polar orthorhombic (Pca21) ZrO2 with La on 6.25% of the cation sites and compensating vacancies on 1.56% of the O sites, (001) film at 0% biaxial strain, one quasi-random Zr30La2O63 cell, uniform polarization reversal with the polar and spacer layers swapping roles; r2SCAN+rVV10; volume per cation at the transition state 34.59 Å³; calculated electronic band gap (at the transition state) 4.03 eV
wurtzite Al0.67Sc0.33N alloyed with Y at 16.7% of the cation sites, (0001) film, +3% biaxial strain, one Al24Sc16Y8N48 SQS, lowest-barrier unconstrained switching path found, 48 f.u.; r2SCAN+rVV10; volume per cation at the transition state 25.26 Å³; c/a ratio in the transition-state geometry 1.353; calculated electronic band gap (at the transition state) 2.04 eV
Ce-doped antipolar orthorhombic Pbca ZrO2 with 12.5% of the cation sites occupied by Ce, epitaxially strained to the (001) plane of the polar phase at -2% biaxial strain, in its own lowest-energy orientation, single Zr28Ce4O64 SQS; r2SCAN+rVV10; unit-cell volume per cation site 34.57 Å³; mean biaxial stress (tension positive) -0.3 GPa
polar orthorhombic (Pca21) HfO2 with Be on 3.12% of the cation sites and compensating vacancies on 1.56% of the O sites, clamped to the polar phase's (111) plane at +2% biaxial strain, in its own lowest orientation, one quasi-random Hf31BeO63 cell; r2SCAN+rVV10; unit-cell volume per cation site 33.87 Å³; mean biaxial stress (tension positive) 5.5 GPa
polar orthorhombic ZrO2 (space group 29) with cation-site Ga at 6.25% and compensating O vacancies on 1.56% of the O sublattice, (001) film, -2% biaxial strain, one Zr30Ga2O63 SQS, lowest-barrier unconstrained switching path found, 32 f.u.; r2SCAN+rVV10; volume per cation at the transition state 32.85 Å³; calculated electronic band gap (at the transition state) 3.80 eV
polar Pca2₁ Hf0.5Zr0.5O2 with cation-site Ta and anion-site N fractions of 12.5% and 6.25% respectively, zero stress, one Hf14Zr14Ta4O60N4 SQS supercell, coherent switching path through the t-phase; r2SCAN+rVV10 (remark: the tetragonal structure is distorted); volume per cation at the transition state 33.61 Å³; calculated electronic band gap (at the transition state) 3.56 eV
polar orthorhombic HfO2 (space group 29) with cation-site Y at 6.25% and compensating O vacancies on 1.56% of the O sublattice, uniform cation-plane-crossing switching path through Pbcm (oxygen crosses), (111) film, ε_biax = +3%, one quasirandom Hf30Y2O63 cell; r2SCAN+rVV10; volume per cation at the transition state 34.05 Å³; calculated electronic band gap (at the transition state) 3.93 eV